Calculated properties

Ru(0001) surface with a monolayer of hydrogen adsorbed at fcc hollow sites, C atom (in C11H24HfN3, which has no bond to the surface; bonded to H, 2 C and Hf; one of 5 alike) of reacted HfCp(NMe2)3 (turned into C11H24HfN3 (with H from the slab, with no bond to the surface)), surface coverage 0.99 nm⁻² by PBEsol ΔSCF on r²SCAN+rVV10 geometries (remark: its lab check passed, but had no case like this; other products may be lower; the hole is probably overscreened in this small cell; a charge-transfer final state, so the main line may lie higher) -> C 1s BE (vs. E_F, one-point calibration to experiment) 285.73 eV
α-cristobalite SiO2(101) surface with 2.4 OSi(CH3)3 and 2.4 OH groups per nm², surface C atom (bonded to 3 H, and to O of the adsorbate; 1.5 Å below the adsorbate-free surface's top heavy atom) beside reacted atomic O (turned into CH3O (with CH3 from the slab, on Si)), surface coverage 0.61 nm⁻² by HSE06 ΔSCF on r²SCAN+rVV10 geometries (remark: its lab check passed, but had no case like this; one of several forms of this termination; other products may be lower) -> binding energy E_b of the carbon 1s level with respect to the vacuum level of the surface without adsorbates (calibrated to one measured line) 291.46 eV
Si(100)-(2×1), with one F on each dimer atom, C atom (in CH3; bonded to 3 H, and to Si of the surface) of reacted InMe3 (split into C2H6FIn (with F from the slab, with no bond to the surface) and CH3 (on Si)), coverage 0.85 per nm² by PBEsol ΔSCF on r²SCAN+rVV10 geometries (remark: its lab check passed, but had no case like this; other products may be lower) -> binding energy E_b of the carbon 1s level with respect to the vacuum level of the surface without adsorbates (calibrated to one measured line) 290.07 eV
clean m-HfO2(001), C atom (bonded to 3 H and C; one of 2 alike) of intact adsorbed acetylacetone (enol), surface coverage 0.95 nm⁻² by PBEsol ΔSCF on r²SCAN+rVV10 geometries (remark: its lab check passed, but had no case like this; the surface is metastable, as it has a lower form; at best metastable, as a reacted form is lower; a bond of the surface opens) -> binding energy E_b of the carbon 1s level with respect to the vacuum level of the surface without adsorbates (calibrated to one measured line) 290.10 eV